PbCdBa in P6₃/mmc by r2SCAN -> crystal density 7.075 g cm⁻³, mean distance to the closest neighbouring atom 3.210 angstrom, a-axis lattice constant 5.056 angstrom, lattice parameter c 9.689 angstrom, Pb-site bond length averaged over the 3 nearest neighbours 2.919 angstrom
Ni₂BaP₂ in I4/mmm, at 3 GPa by PBEsol+DMFT -> largest persistent d-electron local moment in the paramagnet 0.061 μ_B, maximum instantaneous local moment of a d shell 1.008 μ_B, quasi-particle mass in units of the bare band mass 1.179
Al₃Zr₅HfN₃ in Cm, fixed HfZr₅Ga₃N₃ cell by PBEsol -> D(E) averaged from about 0.4 eV below to about 0.4 eV above EF 0.383 states/eV per atom
SnSi2 in I41/amd, -0.8% biaxial strain in the (110) plane by PBEsol on HSE06 bands+SOC -> μn (300 K, normal to strain plane) 1728 cm²/Vs, 300 K hole mobility μp, avg. over crystal directions 4142 cm²/Vs, μh (strain-plane average, 300 K) 4344 cm²/Vs, μp normal to the strained plane at 300 K 3740 cm²/Vs